[r²SCAN+rVV10] α-cristobalite SiO2(101) with 4.9 single silanols per nm², reaction O-Fe(iPr-amd)* + H2O + H2O → O-Fe(OH)* + HiPr-amd + H2O (co-reactant's ligand exchange; following O-H* + Fe(iPr-amd)2 → O-Fe(iPr-amd)* + HiPr-amd; the grafted Fe is bonded to one O and one OH of the surface; iPr-amd = N,N'-diisopropylacetamidinato), 1.63 nm² cell: Bader charge of the reacting Fe atom at the transition state = 1.40 e